First-principles data

orthorhombic In6P2As3Sb (Pmm2) was studied in GGA-PBEsol, where its bulk modulus B0 equals 56 GPa.
Within EAM (force field), trigonal Ti3Co2Cu (P-3m1) is found to have a bulk modulus B0 of 124 GPa.
Within GGA-PBEsol, orthorhombic CaNi2O5 (Pmmn) (remark: doubtful) is found to have a bulk modulus B0 of 97 GPa.
Within PET-OMat-S (machine-learned potential), hexagonal Nb3MoN4 (P-6m2) is found to have a bulk modulus B0 of 320 GPa.
TeSeO4 (C2221) was studied in GGA-PBEsol, where its bulk modulus B0 equals 36 GPa.
BaZnSe2 (P42/m) was studied in r²SCAN, where its bulk modulus B0 equals 26 GPa.
tetragonal AgZn2AlS4 (I-42m) was studied in GGA-PBEsol, where its bulk modulus B0 equals 77 GPa.
monoclinic Bi4SeTe5 (C2/m) was studied in SevenNet-0 (machine-learned potential), where its bulk modulus B0 equals 20 GPa.
L12 PtAu3 (Pm-3m) was studied in EAM (force field), where its bulk modulus B0 equals 142 GPa.
Hg2Zn2S3Se (Cm) was studied in GGA-PBEsol, where its bulk modulus B0 equals 65 GPa.
TaV2Ni6Zn3 (Cmmm) was studied in PET-OMat-S (machine-learned potential), where its bulk modulus B0 equals 175 GPa.
hexagonal Y2Ni3Cu (P63/mmc) was studied in PET-OMat-S (machine-learned potential), where its bulk modulus B0 equals 109 GPa.
Within MACE-MPA-0 (machine-learned potential), cubic MgAg2Cu (Fm-3m) is found to have a bulk modulus B0 of 76 GPa.
Mg3IrAu2 (P4/mmm) was studied in GGA-PBEsol, where its bulk modulus B0 equals 108 GPa.
NaSr2O6I (Fm-3m) was studied in MACE-MPA-0 (machine-learned potential), where its bulk modulus B0 equals 80 GPa.
tetragonal TiNiCu2 (P4/nmm) was studied in PET-OMat-S (machine-learned potential), where its bulk modulus B0 equals 147 GPa.